Computed values

BaPbTi2O6 (space group Pmm2), +3% biaxial strain in the (001) plane | DFT-PBEsol | largest Ba–ligand distance in the first coordination shell 2.915 Å | (001) out-of-plane strain -3.712 %
BaZn$_2$ (space group Imma), biaxial ε$_∥$ = -2%, (001) plane | DFT-PBE | largest Ba–ligand distance in the first coordination shell 4.467 Å
BaNi2GeAs (space group C2/m), +1% uniaxial strain along [010] | DFT-PBEsol | largest Ba–ligand distance in the first coordination shell 3.780 Å | mean lateral strain ε$_{lat}$ -0.310 %
BaPbZr$_2$O$_6$ (space group Pmm2), biaxial ε$_∥$ = +3%, (010) plane | DFT-PBE | largest Ba–ligand distance in the first coordination shell 3.244 Å | (010) out-of-plane strain -1.817 %
BST 50/50 (space group Pmm2) | DFT-PBEsol | largest Ba–ligand distance in the first coordination shell 2.884 Å
La-123 (LaBCO) | DFT-r2SCAN | largest Ba–ligand distance in the first coordination shell 2.952 Å
BaSrPdO$_3$ (space group Imm2) | DFT-PBEsol | largest Ba–ligand distance in the first coordination shell 2.799 Å
Ba$_3$Ti$_2$SnO$_9$ (space group Cmmm), uniaxially strained by -2.4% along [100] | DFT-r2SCAN | largest Ba–ligand distance in the first coordination shell 2.912 Å | mean lateral strain ε$_{lat}$ 0.582 %
BaSrF$_2$Cl$_2$ (space group Imma), uniaxially strained by +1% along [010] | DFT-PBE | largest Ba–ligand distance in the first coordination shell 2.681 Å | mean lateral strain ε$_{lat}$ -0.314 %
Ba$_2$ZrTiO$_6$ (space group Pmm2), under an applied pressure of 9 GPa | DFT-PBEsol | largest Ba–ligand distance in the first coordination shell 2.919 Å | volume change -5.162 %
BaSrZr2O6 (space group Amm2) | DFT-PBEsol | largest Ba–ligand distance in the first coordination shell 3.019 Å
BaNCSCl (space group P2$_1$/m), uniaxially strained by -1.5% along [010] | DFT-PBE | largest Ba–ligand distance in the first coordination shell 3.672 Å | mean lateral strain ε$_{lat}$ 0.656 %
Ba$_2$YTaF$_{12}$ (space group C222), uniaxially strained by +1% along [010] | DFT-PBEsol | largest Ba–ligand distance in the first coordination shell 3.097 Å | mean lateral strain ε$_{lat}$ -0.495 %
Ba$_2$InSbSe$_5$ (space group Cmc2$_1$), biaxial ε$_∥$ = +3%, (001) plane | DFT (LDA) | largest Ba–ligand distance in the first coordination shell 3.609 Å | (001) out-of-plane strain -3.158 %
BaPbSn2O6 (space group Amm2), +1% biaxial strain in the (001) plane | DFT-PBE | largest Ba–ligand distance in the first coordination shell 3.049 Å | (001) out-of-plane strain -0.622 %
ordered Ba$_{1.5}$Sr$_{0.5}$Bi (space group Immm), biaxial ε$_∥$ = -0.75%, (010) plane | DFT-PBE | largest Ba–ligand distance in the first coordination shell 4.649 Å | (010) out-of-plane strain 0.488 %
Ba$_3$ZrTi$_2$O$_9$ (space group Cmm2), biaxial ε$_∥$ = +0.8%, (100) plane | DFT-PBEsol | largest Ba–ligand distance in the first coordination shell 3.003 Å | (100) out-of-plane strain -0.454 %